DFT results

Calculations on the initial uptake of SnCl4 with no inhibitor on bare Si(100), with buckled dimers (p(2×2)) versus dried amorphous SiO2, with strained, exposed Si and 1.4 free OH per nm² (precursor pressure of 10 Pa) with transition-state theory on HSE06-D3(BJ)//r2SCAN+rVV10 (no better than guessing on published processes) (remark: r2SCAN+rVV10 missed its lab check on sticking probabilities; first steps on ideal surfaces, not a film's selectivity; one patch of a glass that a learned potential made; the slab has a lower form; this approach missed its lab check on selectivity; uptake on bare Si may be too high) yield a log10 of the uptake rate on bare Si over that on dried SiO2 (250 °C) of 2.1, a log10 of the uptake rate on bare Si over that on dried SiO2 (400 °C) of 2.4 and a log10 of the uptake rate on bare Si over that on dried SiO2 (550 °C) of 2.6.